First-principles data

According to HSE06, GaMg2(10-10) surface (P-62m, no. 189) (6.7 Å film) has a computed bandgap energy of 0.00 eV.
At the PBEsol+DMFT level, In5Sc4Ti(101) surface (P4/mmm, no. 123) (9.3 Å film) shows a computed bandgap energy of 0.00 eV.
According to vdW-DF-cx, Pt8TeSe7 (R3m) has a computed bandgap energy of 0.00 eV.
At the HSE06 level, Li2RaS4Si(100) surface (I-42m, no. 121) (13.2 Å film) shows a computed bandgap energy of 3.77 eV.
According to r²SCAN, CdCu2S3SeSi(010) surface (Cm, no. 8) (15.5 Å film) has a computed bandgap energy of 1.52 eV.
At the HSE06 level, CuMg4O5 (I4/mmm, no. 139) (remark: doubtful) shows a computed bandgap energy of 0.77 eV.
According to HSEsol, ReSTe (P-1) has a computed bandgap energy of 1.25 eV.
According to GGA-PBEsol, ordered Ga0.5Al0.5BP2 (Cm, no. 8) has a computed bandgap energy of 0.49 eV.
According to N12, CoV (Pm-3m, no. 221) has a computed bandgap energy of 0.00 eV.
According to HISS, the (100) facet of EuHBr (europium hydride bromide) (P4/nmm, no. 129) (10.1 Å film) has a computed bandgap energy of 2.93 eV.
According to r²SCAN, AgGaZn (I4mm, no. 107) has a computed bandgap energy of 0.00 eV.
According to HSE06, Cd3MgS3Se (Pmm2) has a computed bandgap energy of 2.25 eV.